Simulation summary

Q: What does r²SCAN give for Au-site In ($\mathrm{In_{Au}}$) in Ni$_2$AuSe$_3$ (P$\bar{3}$m1) (1 in every 6 substituted)?
A: The lattice parameter a is 7.020 Å, the c lattice constant is 5.076 Å, the average nearest-neighbor distance at the 6-coordinate dopant site is 2.819 Å and the change in cell volume per atom is 0.718 %.

Q: What does r²SCAN give for CaScPt2Ga2 (P-3m1)?
A: The lattice parameter a is 4.380 Å and the c lattice constant is 6.967 Å.

Q: What does r²SCAN give for ZrTi$_4$Fe$_5$ (P4/mmm)?
A: The lattice parameter a is 2.981 Å and the c lattice constant is 14.95 Å.

Q: What does r²SCAN give for Ga-site Zn ($\mathrm{Zn_{Ga}}$) (site 2 of 3) in ScGa$_3$Al$_3$N$_7$ (R3m) (doped with 16.7% zinc)?
A: The lattice parameter a is 2.965 Å, the c lattice constant is 50.93 Å, the average nearest-neighbor distance at the 6-coordinate dopant site is 2.180 Å and the change in cell volume per atom is 0.553 %.

Task: estimate the r²SCAN result for Ge-site Ga ($\mathrm{Ga_{Ge}}$) in L12 Ni$_3$Ge (doped with 25% gallium).
Answer: lattice parameter a 3.534 Å, average nearest-neighbor distance at the 12-coordinate dopant site 2.502 Å and change in cell volume per atom 0.026 %

Q: What does r²SCAN give for Pb substituting for Bi in Y3Sc3RuBi2 (P31m) (1 in 6)?
A: The lattice parameter a is 7.949 Å, the c lattice constant is 4.218 Å, the average nearest-neighbor distance at the 9-coordinate dopant site is 3.192 Å and the change in cell volume per atom is -0.103 %.

Q: What does GGA-PBEsol give for FeCo$_3$Ga$_4$ (P4/mmm)?
A: The lattice parameter a is 2.843 Å and the c lattice constant is 11.35 Å.

Q: What does r²SCAN give for Mo$_3$Pd$_{13}$ (Amm2)?
A: The lattice parameter a is 7.659 Å, the b-axis lattice constant is 7.908 Å and the c lattice constant is 7.880 Å.

Task: estimate the r²SCAN result for La-site Ba ($\mathrm{Ba_{La}}$) (next to 4 Ag and 8 Si) in La$_2$AgSi$_3$ (Fmmm) (1 in every 8 substituted).
Answer: lattice parameter a 8.425 Å, b-axis lattice constant 8.995 Å, c lattice constant 14.61 Å, average nearest-neighbor distance at the 12-coordinate dopant site 3.374 Å and change in cell volume per atom 1.883 %

Task: estimate the r²SCAN result for YZnNiGe$_2$ (I$\bar{4}$m2).
Answer: lattice parameter a 4.015 Å, c lattice constant 10.39 Å, crystal density 7.100 g cm⁻³, ⟨d$_{NN}$⟩ 2.561 Å and minimum interatomic distance 2.428 Å

Q: What does r²SCAN give for Cd$_3$STe$_2$ (P3m1)?
A: The lattice parameter a is 4.477 Å and the c lattice constant is 10.98 Å.

Task: estimate the r²SCAN+D3(BJ) result for AsSeCl (P3m1).
Answer: lattice parameter a 3.700 Å, c lattice constant 6.040 Å, crystal density 4.391 g cm⁻³, ⟨d$_{NN}$⟩ 2.626 Å and average spacing between neighboring layers 6.040 Å

Task: estimate the r²SCAN result for Cd-site Zn ($\mathrm{Zn_{Cd}}$) (site 4 of 7) in Cd$_7$Se$_2$Te$_5$ (R3m) (1 in every 21 substituted).
Answer: lattice parameter a 4.536 Å, c lattice constant 77.83 Å, average nearest-neighbor distance at the 4-coordinate dopant site 2.595 Å and change in cell volume per atom -0.967 %

Q: What does r²SCAN give for La substituting for Mg (site 2 of 2) in Mg3CdZn2O6 (P-4m2) (1 in 12)?
A: The lattice parameter a is 3.354 Å, the c lattice constant is 13.77 Å, the average nearest-neighbor distance at the 4-coordinate dopant site is 2.246 Å and the change in cell volume per atom is 3.356 %.

Task: estimate the r²SCAN result for Ta-site Na ($\mathrm{Na_{Ta}}$) (site 1 of 3) in HfZr$_2$Ta$_3$N$_6$ (P3m1) (1 in every 12 substituted).
Answer: lattice parameter a 3.069 Å, c lattice constant 16.50 Å, average nearest-neighbor distance at the 6-coordinate dopant site 2.291 Å and change in cell volume per atom 0.310 %

Task: estimate the r²SCAN result for In-site Zn ($\mathrm{Zn_{In}}$) in Rh$_2$PtIn (I4/mmm) (1 in every 8 substituted).
Answer: lattice parameter a 4.012 Å, c lattice constant 7.606 Å, average nearest-neighbor distance at the 12-coordinate dopant site 2.731 Å and change in cell volume per atom -1.117 %

Q: What does r²SCAN give for Al-site Ga ($\mathrm{Ga_{Al}}$) in Hf$_2$PtAl$_2$ (P4/mbm) (1 in every 16 substituted)?
A: The lattice parameter a is 6.432 Å, the c lattice constant is 4.280 Å, the average nearest-neighbor distance at the 9-coordinate dopant site is 2.737 Å and the change in cell volume per atom is -0.140 %.

Q: What does r²SCAN give for Y-site In ($\mathrm{In_{Y}}$) in AlB2-type yttrium diboride (1 in every 8 substituted)?
A: The lattice parameter a is 3.263 Å, the c lattice constant is 3.884 Å, the average nearest-neighbor distance at the 12-coordinate dopant site is 2.733 Å and the change in cell volume per atom is -1.731 %.

Q: What does GGA-PBEsol give for ZrTe$_2$ (zirconium(IV) telluride) (C2/m)?
A: The lattice parameter a is 11.04 Å, the b-axis lattice constant is 3.861 Å, the c lattice constant is 8.386 Å, the crystal density is 7.468 g cm⁻³, the ⟨d$_{NN}$⟩ is 2.917 Å and the β (conventional cell) is 120.5 deg.
In experiments on ZrTe2 (P-3m1), the density is 6.38 g/cm³.

Task: estimate the r²SCAN result for HAlTeO5 (C2/c).
Answer: lattice parameter a 7.571 Å, b-axis lattice constant 7.612 Å, c lattice constant 7.350 Å, crystal density 4.249 g cm⁻³, ⟨d$_{NN}$⟩ 1.611 Å and β (conventional cell) 119.6 deg

Q: What does r²SCAN give for Fe substituting for Mn in YMnCo4 (F-43m) (1 in 4)?
A: The lattice parameter a is 6.924 Å, the average nearest-neighbor distance at the 16-coordinate dopant site is 2.889 Å and the change in cell volume per atom is -0.710 %.

Q: What does GGA-PBEsol give for Zr substituting for Sr in SrSiO3 (Pm-3m) (1 in 8)?
A: The lattice parameter a is 3.657 Å, the average nearest-neighbor distance at the 12-coordinate dopant site is 2.540 Å and the change in cell volume per atom is 0.448 %.

Q: What does HSE give for ZnS (zinc monosulfide) (P3m1)?
A: The lattice parameter a is 3.835 Å and the c lattice constant is 25.09 Å.

Q: What does r²SCAN give for TiNi2Al5 (I4/mmm)?
A: The lattice parameter a is 3.917 Å and the c lattice constant is 14.26 Å.